Computed values

## H/Si(100)-(2×1) at 1 ML coverage (one H on each dimerized Si), band of the rock of CH3 bonded to C (mixed with the N-C stretch of CH3 bonded to N; the lower in wavenumber of 2 such; one mode per cell) at the reacting site after the step Si-H* + Hf(NEtMe)4 → Si-NEtMe* + HfH(NEtMe)3, 1.2 nm² per periodic cell
PBEsol results
remark: the product may have lower forms
harmonic wavenumber: 1000 cm-1

## porous OSG (SiCOH) network of composition Si<sub>27</sub>C<sub>18</sub>O<sub>45</sub>H<sub>54</sub> with three Si atoms for every two methyl groups, reaction Si-CH3 + H2O → Si-OH + CH4 of one molecule with one Si-CH3 bond, precursor complex at one representative site, r(Si–C) = 1.84 Å, first shell of attacked Si: 3 O + 1 C, of leaving C: 3 H + 1 Si, at 111°, 111° and 111° from the C–Si bond
r2SCAN+rVV10 results
remark: the glass is a bond-switching model
distance from the attacked Si to the leaving C: 1.83 Å
distance from the attacked Si to the molecule's O: 3.71 Å
distance from the molecule's O to the transferred H: 0.97 Å
distance from the leaving C to the transferred H: 3.05 Å

## N on O's site in amorphous Ga-Zn oxide (Ga:Zn = 1:1), charge +1, as N bonded to an O, with O bonded to Zn at 1.97 Å, Zn at 2.09 Å, and N bonded to Zn at 1.86 Å, Ga at 1.92 Å, Zn at 1.97 Å
r²SCAN results
remark: a learned potential made the glass
O-N bond length: 1.515 Å
highest harmonic wavenumber of the defect's atoms, with the host held: 791 cm-1
Bader charge of that O: -0.84 e
Bader charge of that N: -0.89 e

## baddeleyite-type hafnium dioxide, pair made of a N interstitial and a N interstitial (N<sub>i</sub>–N<sub>i</sub>), charge -1, spin 1/2, about Ci symmetry, nucleus: Hf with 7 O at 2.04 to 2.28 Å and 1 N at 2.43 Å, 2.43 Å from the atom with the most spin, mean of 2 alike
HSE06 results
remark: hardly checked against measurements for such a metal; the orbital term is left out, and may be large; the isotropic part lacks core polarization
principal ¹⁷⁷Hf hyperfine value (smallest in size): 20.0 MHz
principal ¹⁷⁷Hf hyperfine value (middle in size): 21.0 MHz
principal ¹⁷⁷Hf hyperfine value (largest in size): 29.0 MHz